First-principles data

Cs2Pb2Cl3Br3 (space group No. 99) by PBEsol+D3 (remark: doubtful: it includes the strain energy of another functional's geometry) -> ΔE relative to the Pmmm configuration 13.20 meV atom⁻¹
SnPb3SSe2Te (space group No. 69) by PBE (remark: doubtful: it includes the strain energy of another functional's geometry) -> ΔE relative to the Pmmm configuration 5.599 meV atom⁻¹
Fe2CoCu (space group No. 63) by BLYP (remark: doubtful: it includes the strain energy of another functional's geometry) -> ΔE relative to the Pmmm configuration -23.36 meV atom⁻¹